{"formula": "Al1 Ge2 La1", "case": "slab model of the (001) surface, about 7 Å thick (on the ordered crystal's own axes)", "xc": "hybrid DFT (HSE06)", "calculated bandgap energy [eV]": 0.00}
{"formula": "Cs2 Pd1 S2", "sg": "Cmc21, orthorhombic", "xc": "HSE03", "calculated bandgap energy [eV]": 2.00}
{"formula": "Ga2 In3 P5", "sg": "I-4m2, tetragonal", "xc": "evGW0@r2SCAN", "calculated bandgap energy [eV]": 1.80}
{"formula": "Bi2 Pt1 Sr6", "sg": "P-62m, hexagonal", "case": "(10-10) surface, 7.6 Å film", "xc": "hybrid DFT (HSE06)", "calculated bandgap energy [eV]": 0.00}
{"formula": "B1 Pd6 Zn2", "case": "slab model of the (111) surface, about 9 Å thick (on the ordered crystal's own axes), with Rh for the outermost Pd", "xc": "DFT (r2SCAN)", "calculated bandgap energy [eV]": 0.00}
{"formula": "Co1 Y2 Zn1", "sg": "Fm-3m, cubic", "case": "(110) surface, 7.2 Å film", "xc": "hybrid DFT (HSE06)", "calculated bandgap energy [eV]": 0.00}
{"formula": "H6 Na2 Pd1", "sg": "Fm-3m, cubic", "case": "(111) surface, 12.5 Å film", "xc": "r2SCAN+rVV10", "calculated bandgap energy [eV]": 3.40}
{"formula": "Mg1 O6 Ti3", "case": "slab model of the (11-20) surface, about 8 Å thick (on the ordered crystal's own axes), with Se for the outermost O", "xc": "HISS", "calculated bandgap energy [eV]": 1.13}
{"formula": "C3 Hf2 Nb2", "sg": "C2/m, monoclinic", "case": "(001) surface, 5.3 Å film", "xc": "hybrid DFT (HSE06)", "calculated bandgap energy [eV]": 0.00}
{"formula": "Ba2 Cu1 Pt1", "sg": "R3m, rhombohedral", "xc": "HISS", "calculated bandgap energy [eV]": 0.00}
{"formula": "Ga6P5Sb", "sg": "Cm", "case": "(010) surface, 17.6 Å film", "xc": "hybrid DFT (HSE06)", "calculated bandgap energy [eV]": 0.95}
{"formula": "Lu2 O2 Se1", "sg": "P-3m1, trigonal", "case": "(11-20) surface, 3.7 Å film", "xc": "hybrid DFT (HSE06)", "calculated bandgap energy [eV]": 3.14}